{"formula": "orthorhombic Bi3ScO4Se2", "sg": "No. 38", "xc": "r2SCAN", "remark": "doubtful: it includes the strain energy of another functional's geometry", "energy relative to the composition-weighted average of Bi2O2Se and Sc2O2Se in their I4/mmm forms [meV atom⁻¹]": 28.49}